First-principles data

[HSEsol] orthorhombic barium titanium oxide: calculated smallest direct gap = 3.886 eV [observed: BaTiO3 (P4mm): smallest direct gap 3.05 eV (298 K, optical absorption)]